According to PET-OMAD-S (machine-learned potential), hcp Cd [P63/mmc] (remark: without LO-TO splitting) has a top optical phonon of 102 cm-1.

According to PET-OMat-S (machine-learned potential), Mg2PbSnSe4 [P2/m] (remark: without LO-TO splitting) has a top optical phonon of 217 cm-1.

According to PET-OMat-S (machine-learned potential), Ti2Ag3 [Cmcm] (remark: without LO-TO splitting) has a top optical phonon of 211 cm-1.

According to PBEsol, Ba3ZnP2O [P4/mmm] (remark: without LO-TO splitting) has a top optical phonon of 429 cm-1.

At the WC level, CaPb2S3 [P-3m1] (remark: without LO-TO splitting) shows a top optical phonon of 265 cm-1.

According to SevenNet-0 (machine-learned potential), CoPd7 [Fm-3m] (remark: without LO-TO splitting) has a top optical phonon of 195 cm-1.

At the r2SCAN level, ordered K0.5Na0.5AlGe [P4mm] (at a pressure of 4 GPa) (remark: without LO-TO splitting) shows a top optical phonon of 359 cm-1.

According to PBEsol, NaUO4 [R-3m] (remark: without LO-TO splitting) has a top optical phonon of 751 cm-1.

At the PBEsol level, RbAlS2 [C2/c] (remark: without LO-TO splitting) shows a top optical phonon of 522 cm-1.

At the PET-OMat-S (machine-learned potential) level, Fe3Co4Ni5 [Pmm2] (remark: without LO-TO splitting) shows a top optical phonon of 276 cm-1.

According to PET-OMAD-S (machine-learned potential), CaLaCuAsP [Cm] (remark: without LO-TO splitting) has a top optical phonon of 277 cm-1.

According to r2SCAN, C4H12I4N2 [P-1] (at a pressure of 1.5 GPa) (remark: without LO-TO splitting) has a top optical phonon of 3247 cm-1.

At the r2SCAN+D3(BJ) level, ordered AlTe0.5Se0.5 [P-6m2] (remark: without LO-TO splitting) shows a top optical phonon of 456 cm-1.

According to SG4, ZnIn2PbAs4 [I-42m] (remark: without LO-TO splitting) has a top optical phonon of 229 cm-1.

At the LDA level, CaSnC2O6 [R-3] (remark: without LO-TO splitting) shows a top optical phonon of 1450 cm-1.

At the MACE-MPA-0 (machine-learned potential) level, CoPd2Pt4 [R3m] (remark: without LO-TO splitting) shows a top optical phonon of 235 cm-1.

According to MACE-MPA-0+D3(BJ) (machine-learned potential), ordered Cs2AgAs0.5P0.5 [Amm2] (remark: without LO-TO splitting) has a top optical phonon of 294 cm-1.

At the PET-OMAD-S (machine-learned potential) level, Sr2Mg2SiGe [P21/m] (remark: without LO-TO splitting) shows a top optical phonon of 283 cm-1.

According to MACE-MPA-0 (machine-learned potential), Sr3Mg2P4 [C2/m] (remark: without LO-TO splitting) has a top optical phonon of 369 cm-1.

At the CHGNet 0.3.0 (machine-learned potential) level, CoIn2SiO6 [R3] (remark: without LO-TO splitting) shows a top optical phonon of 659 cm-1.

At the PET-OMAD-S (machine-learned potential) level, ordered Sr0.25Ca0.75Cu [P3m1] (remark: without LO-TO splitting) shows a top optical phonon of 219 cm-1.

According to PBEsol, ordered MgSe0.5Te0.5 [P-4m2] (remark: without LO-TO splitting) has a top optical phonon of 293 cm-1.

According to rVV10, C2H4P4 [Cc] (at 3 GPa) (remark: without LO-TO splitting) has a top optical phonon of 3017 cm-1.

At the PET-OMat-S (machine-learned potential) level, Pd9NiSb2 [P4/mmm] (remark: without LO-TO splitting) shows a top optical phonon of 204 cm-1.

At the PBEsol level, VPdGa [P6_3/mmc] (remark: not the ground state; doubtful; without LO-TO splitting) shows a top optical phonon of 243 cm-1.

At the vdW-DF2 level, Lu [P6_3/mmc] ([11-20] axis strained uniaxially by -0.75%) (remark: without LO-TO splitting) shows a top optical phonon of 116 cm-1.

According to r2SCAN, Rb2Li2ZrTe4 [C222] (remark: without LO-TO splitting) has a top optical phonon of 363 cm-1.

According to PET-OMAD-S (machine-learned potential), Na2AlH5 [P4/mmm] (remark: without LO-TO splitting) has a top optical phonon of 1893 cm-1.

According to PET-OMat-S (machine-learned potential), V3Rh3Co2 [Immm] (remark: without LO-TO splitting) has a top optical phonon of 233 cm-1.

At the PBEsol level, BaSrZr2O6 [Pmm2] (on the lattice of BaSrTi2O6) (remark: without LO-TO splitting) shows a top optical phonon of 959 cm-1.

At the PBEsol level, Hf6SnBi2 [P-62m] (remark: without LO-TO splitting) shows a top optical phonon of 243 cm-1.

According to PBEsol, Ag2HgSiSTe3 [Cm] (remark: without LO-TO splitting) has a top optical phonon of 499 cm-1.